DFT results

Mn2IrPd [C2/m] by GGA-PBE -> total magnetic moment per atom 0.00 μ_B/atom
Li3V3NiO8 [C2] by r²SCAN -> total magnetic moment per atom 0.40 μ_B/atom